DFT results

MgInGa2 (space group P4/mmm)
functional: r2SCAN
CIELAB lightness: 94
CIELAB a*: 2
b*: -1
CIELAB chroma: 2